Calculated properties

With r2SCAN, with independent particles, we obtain for cubic mercury(II) telluride (F-43m) an optical constant k of the film at 248 nm of 1.73 and a thin-film refractive index (n) at λ = 248 nm of 1.93.
Calculations on TaSc2C2N (P-3m1) with r2SCAN, with independent particles yield an optical constant k of the film at 248 nm of 1.73 and a thin-film refractive index (n) at λ = 248 nm of 2.81.
With r2SCAN+D4 with the gap of HSE06, with independent particles, we obtain for Li2Ag4Te3 (P2/c) an optical constant k of the film at 248 nm of 2.26 and a thin-film refractive index (n) at λ = 248 nm of 2.87.
Calculations on Tl2Ti2O7 (P212121) with r2SCAN with the gap of HSE06, with independent particles yield an optical constant k of the film at 248 nm of 1.55 and a thin-film refractive index (n) at λ = 248 nm of 2.78.
Calculations on rutile TiO2 (P42/mnm) with r2SCAN+U with the gap of HSE06, with independent particles yield an optical constant k of the film at 248 nm of 1.53 and a thin-film refractive index (n) at λ = 248 nm of 3.09.
With r2SCAN with the gap of HSE06, with independent particles, we obtain for tetragonal scheelite BiVO4 (I41/a) an optical constant k of the film at 248 nm of 1.03 and a thin-film refractive index (n) at λ = 248 nm of 2.94.
Calculations on W5NbB3 (Ima2) with r2SCAN+rVV10, with independent particles yield an optical constant k of the film at 248 nm of 2.64 and a thin-film refractive index (n) at λ = 248 nm of 2.68.
With r2SCAN with the gap of HSE06, with independent particles, we obtain for GaBa2LiP2Se (I-4m2) an optical constant k of the film at 248 nm of 1.93 and a thin-film refractive index (n) at λ = 248 nm of 2.87.
Calculations on CoTiN2 (I-42d) with r2SCAN with the gap of HSE06, with independent particles yield an optical constant k of the film at 248 nm of 1.33 and a thin-film refractive index (n) at λ = 248 nm of 2.13.
Calculations on BiLaO2Te (Cmcm) with r2SCAN with the gap of HSE06, with independent particles yield an optical constant k of the film at 248 nm of 2.03 and a thin-film refractive index (n) at λ = 248 nm of 2.28.
Calculations on TiTa2W3Ru3Sn (P4/nmm) with r2SCAN, with independent particles yield an optical constant k of the film at 248 nm of 2.95 and a thin-film refractive index (n) at λ = 248 nm of 2.54.
With r2SCAN with the gap of HSE06, with independent particles, we obtain for Bi2FeCrO6 (R3) an optical constant k of the film at 248 nm of 0.53 and a thin-film refractive index (n) at λ = 248 nm of 3.06.
Calculations on Ga2SeS (P63mc) with r2SCAN+rVV10 with the gap of HSE06, with independent particles yield an optical constant k of the film at 248 nm of 1.56 and a thin-film refractive index (n) at λ = 248 nm of 3.64.
With r2SCAN with the gap of HSE06, with independent particles, we obtain for SrAg2SiSe4 (I-42m) an optical constant k of the film at 248 nm of 1.39 and a thin-film refractive index (n) at λ = 248 nm of 2.78.
Calculations on alpha-NaFeO2-type HfSrN2 with r2SCAN with the gap of HSE06, with independent particles yield an optical constant k of the film at 248 nm of 1.10 and a thin-film refractive index (n) at λ = 248 nm of 2.32.
With r2SCAN+rVV10 with the gap of HSE06, with independent particles, we obtain for PdSb4O6 (Fd-3m) an optical constant k of the film at 248 nm of 1.36 and a thin-film refractive index (n) at λ = 248 nm of 2.02.
With r2SCAN+rVV10, with independent particles, we obtain for RuLa3N5 (I4/mcm) an optical constant k of the film at 248 nm of 1.55 and a thin-film refractive index (n) at λ = 248 nm of 2.54.
Calculations on Ca2BaPN (P63/mmc) with r2SCAN with the gap of HSE06, with independent particles yield an optical constant k of the film at 248 nm of 2.14 and a thin-film refractive index (n) at λ = 248 nm of 2.45.
Calculations on PtIrHfLuSb2 (R3m) with r2SCAN+rVV10 with the gap of HSE06, with independent particles yield an optical constant k of the film at 248 nm of 2.26 and a thin-film refractive index (n) at λ = 248 nm of 2.83.
With r2SCAN with the gap of HSE06, with independent particles, we obtain for SrPbTiSnS6 (P21/m) an optical constant k of the film at 248 nm of 1.76 and a thin-film refractive index (n) at λ = 248 nm of 3.10.
With r2SCAN with the gap of HSE06, with independent particles, we obtain for Mg2GeSe4 (Pnma) an optical constant k of the film at 248 nm of 0.82 and a thin-film refractive index (n) at λ = 248 nm of 3.00.
With r2SCAN with the gap of HSE06, with independent particles, we obtain for Ga2SrBa4Li2P4H2S2 (Pc) an optical constant k of the film at 248 nm of 1.55 and a thin-film refractive index (n) at λ = 248 nm of 2.59.
With r2SCAN+rVV10 with the gap of HSE06, with independent particles, we obtain for InNaTe2 (I-42d) an optical constant k of the film at 248 nm of 1.63 and a thin-film refractive index (n) at λ = 248 nm of 2.66.
Calculations on SnBeLi2Te4 (Pc) with r2SCAN+rVV10 with the gap of HSE06, with independent particles yield an optical constant k of the film at 248 nm of 1.72 and a thin-film refractive index (n) at λ = 248 nm of 2.75.